{"compound": "TaPbS2", "space_group": "P6_3/mmc", "system": "neutral tantalum self-interstitial (Ta_i), cell size N_atoms = 32", "method": "PBE", "DOS within ~0.4 eV of EF [states/eV per atom]": 0.317}
{"compound": "Ta2Nb3Mo", "space_group": "P-3m1", "method": "PBE", "DOS within ~0.4 eV of EF [states/eV per atom]": 1.058}
{"compound": "HfTi3N2", "space_group": "Pmn2_1", "system": "substitutional carbon on the nitrogen site (CN) (next to 2 Hf and 4 Ti), 12.5% C-doped", "method": "SCAN", "DOS within ~0.4 eV of EF [states/eV per atom]": 0.483}
{"compound": "Sn4Si4C5Ge3", "space_group": "Pm", "system": "substitutional nitrogen on the carbon site (NC) (next to 2 Si and 2 Sn), 1/10 substitution", "method": "r²SCAN", "DOS within ~0.4 eV of EF [states/eV per atom]": 0.115}
{"compound": "manganese", "space_group": "P4_132", "method": "PBE", "DOS within ~0.4 eV of EF [states/eV per atom]": 1.415}
{"compound": "δ-titanium nitride", "method": "LDA", "DOS within ~0.4 eV of EF [states/eV per atom]": 0.395, "G_VRH [GPa]": 217.4, "aggregate Young's modulus Y (VRH) [GPa]": 532.2, "c11 [GPa]": 712.0, "c12 [GPa]": 125.8, "c44 [GPa]": 177.7, "experiment": "shear modulus 192 GPa (cubic), Young's modulus 450 GPa (298 K), C11 625 GPa (cubic), C12 165 GPa (cubic), C44 163 GPa (cubic)"}
{"compound": "InGaSb2", "space_group": "Cm", "system": "neutral missing indium atom (VIn) (10-fold site), cell size N_atoms = 32", "method": "r²SCAN", "DOS within ~0.4 eV of EF [states/eV per atom]": 0.384}
{"compound": "GeC", "space_group": "Imm2", "method": "GFN1-xTB (tight binding)", "DOS within ~0.4 eV of EF [states/eV per atom]": 0.259}
{"compound": "SnSi5Ge5C", "space_group": "Pm", "system": "substitutional antimony on the silicon site (SbSi) (site 1 of 5), 1/10 substitution", "method": "PBEsol", "DOS within ~0.4 eV of EF [states/eV per atom]": 0.137}
{"compound": "orthorhombic ruthenium diboride", "system": "neutral missing boron atom (VB), cell size N_atoms = 24", "method": "LAK", "DOS within ~0.4 eV of EF [states/eV per atom]": 0.195}
{"compound": "Sn2Pb2Si4C5Ge3", "space_group": "Pm", "method": "LDA", "DOS within ~0.4 eV of EF [states/eV per atom]": 0.183}
{"compound": "Zr2AlN MAX phase", "method": "LDA", "DOS within ~0.4 eV of EF [states/eV per atom]": 0.383}
{"compound": "TaSn2Se6", "space_group": "P-3m1", "system": "substitutional scandium on the tin site (ScSn), 1/8 substitution", "method": "rev-vdW-DF2", "DOS within ~0.4 eV of EF [states/eV per atom]": 0.328}
{"compound": "TaNbCo4", "space_group": "F-43m", "method": "PBEsol", "DOS within ~0.4 eV of EF [states/eV per atom]": 1.453, "spin polarization around the Fermi energy [%]": -5.20}
{"compound": "fcc lanthanum", "system": "cadmium on a lattice site (CdLa), 1/27 substitution", "method": "PBEsol", "DOS within ~0.4 eV of EF [states/eV per atom]": 1.561}
{"compound": "MoNbS4", "space_group": "P-6m2", "system": "neutral missing sulfur atom (VS) (next to 3 Nb), cell size N_atoms = 24", "method": "PBE+D3(BJ)", "DOS within ~0.4 eV of EF [states/eV per atom]": 0.273}
{"compound": "NbVC", "space_group": "P3m1", "system": "neutral B interstitial, 27-atom cell", "method": "r²SCAN+rVV10", "DOS within ~0.4 eV of EF [states/eV per atom]": 0.459}
{"compound": "GaAlNP", "space_group": "R3m", "method": "PBE+D3(BJ)", "DOS within ~0.4 eV of EF [states/eV per atom]": 0.168}
{"compound": "Pt2CuAl", "space_group": "P4/mmm", "system": "substitutional tin on the aluminum site (SnAl), 25% Sn-doped", "method": "PBEsol", "DOS within ~0.4 eV of EF [states/eV per atom]": 0.239}
{"compound": "K2WBr3Cl3", "space_group": "Fmm2", "method": "r²SCAN", "remark": "doubtful", "DOS within ~0.4 eV of EF [states/eV per atom]": 0.779}
{"compound": "eta-Hf3N2", "space_group": "R-3m", "method": "r²SCAN", "DOS within ~0.4 eV of EF [states/eV per atom]": 0.299}
{"compound": "Ti2CSn MAX phase", "space_group": "P6_3/mmc", "system": "neutral missing titanium atom (VTi), cell size N_atoms = 32", "method": "LAK", "DOS within ~0.4 eV of EF [states/eV per atom]": 0.364}
{"compound": "Zr2CN", "space_group": "P4/mmm", "system": "substitutional boron on the nitrogen site (BN), 1/8 substitution", "method": "PBEsol", "DOS within ~0.4 eV of EF [states/eV per atom]": 0.222}
{"compound": "ThRu2B2", "space_group": "Fddd", "method": "TPSS", "DOS within ~0.4 eV of EF [states/eV per atom]": 0.359}
{"compound": "Ta2Ga3", "space_group": "P4/m", "method": "PBE", "DOS within ~0.4 eV of EF [states/eV per atom]": 0.466}
{"compound": "NbWMo2", "space_group": "Cmm2", "system": "neutral missing molybdenum atom (VMo) (14-fold site), cell size N_atoms = 36", "method": "PBE", "DOS within ~0.4 eV of EF [states/eV per atom]": 0.653}
{"compound": "AuCr2GaO4", "space_group": "C2/m", "system": "with -1% equibiaxial strain parallel to (001) in the ordered crystal's frame", "method": "PBE", "remark": "not the ground state", "DOS within ~0.4 eV of EF [states/eV per atom]": 0.226, "spin polarization around the Fermi energy [%]": 22.94, "largest atomic spin magnetic moment [Bohr magnetons]": 2.760}
{"compound": "C15 TaCo2", "system": "substitutional molybdenum on the tantalum site (MoTa), 25% Mo-doped", "method": "PBEsol", "DOS within ~0.4 eV of EF [states/eV per atom]": 1.543, "spin polarization around the Fermi energy [%]": -9.91, "largest atomic spin magnetic moment [Bohr magnetons]": 0.340}
{"compound": "rock-salt scandium monocarbide", "space_group": "Fm-3m", "system": "neutral interstitial hydrogen atom (H_i), cell size N_atoms = 54", "method": "LDA", "DOS within ~0.4 eV of EF [states/eV per atom]": 0.703}
{"compound": "Ge2Si3C3Sn2", "space_group": "R3m", "system": "Sb substituting for Sn (3-fold site), 1 in 8", "method": "PBEsol", "DOS within ~0.4 eV of EF [states/eV per atom]": 0.151}
{"compound": "C54 TiSi2", "space_group": "Fddd", "method": "PBEsol", "DOS within ~0.4 eV of EF [states/eV per atom]": 0.353}
{"compound": "CoPtSi4", "space_group": "R-3m", "method": "r²SCAN+rVV10", "DOS within ~0.4 eV of EF [states/eV per atom]": 0.189}